When the surface reaction CH3NCH(ads) + O(ads) → CH3NC(ads) + OH(ads) on Mo(321) is calculated with RPBE//rev-vdW-DF2, the ΔE‡ from the separately adsorbed reactants is 1.38 eV.

When the reaction Ir(hfac)(CO)2* + O* → Ir(CF3C(O)CC(CF3)O)(CO)2* + OH* on Ir(211) (hfac: hexafluoroacetylacetonate) is calculated with rev-vdW-DF2 (remark: this method missed its lab check), the ΔE‡ from the separately adsorbed reactants is 2.21 eV.

When the reaction Ir(CO)3* + AlH3Cl* → IrH(CO)3* + AlH2Cl* on the Al/Ir-terminated IrAl(110) surface is calculated with RPBE//rev-vdW-DF2 (remark: a bond is so stretched that an adsorbate may be little more than its pieces), the ΔE‡ from the separately adsorbed reactants is 0.79 eV.

When the reaction Ru(C6H6)(chd)* + O* → Ru(cyclo[CH2CHCHCHCHCH])(C6H6)* + OH* on Ru(0001) precovered with 5.0 O per nm² (1.59 nm² cell, chd: 1,3-cyclohexadiene) is calculated with r2SCAN+rVV10//rev-vdW-DF2 (remark: the same calculation in rev-vdW-DF2 missed its lab check on clean surfaces' barriers), the ΔE‡ from the separately adsorbed reactants is 1.99 eV.

When the reaction of adsorbed TaCl2 with adsorbed H to form adsorbed TaCl and adsorbed HCl on the Al-terminated (110) facet of Al3Ta is calculated with RPBE//rev-vdW-DF2 (remark: only an estimate, as no saddle converged), the ΔE‡ from the separately adsorbed reactants is 1.75 eV.

We ran optB88-vdW//rev-vdW-DF2 on the reaction cyclo[CH2CH2CHCHCH2CHCHCH]* + O* → cyclo[CH2CHCHCHCH2CHCHCH]* + OH* on Rh(111) (remark: the same calculation in rev-vdW-DF2 missed its lab check; a lower path, on which other bonds change too, may exist) and found that its ΔE‡ from the separately adsorbed reactants is 1.28 eV.

We ran r2SCAN+rVV10//rev-vdW-DF2 on Al(CH3)2Cl2(ads) + TiCl3(ads) → Ti(CH3)Cl3(ads) + Al(CH3)Cl2(ads) on Al-terminated γ-TiAl(110) (remark: the same calculation in rev-vdW-DF2 missed its lab check; the energy of spin polarization is rev-vdW-DF2's; the saddle is only one stage's, and another may be higher; DFT didn't follow the whole path; the saddle is mainly another motion than the bond's breaking; the slab's lower magnetic state isn't used) and found that its ΔE‡ from the separately adsorbed reactants is 0.66 eV.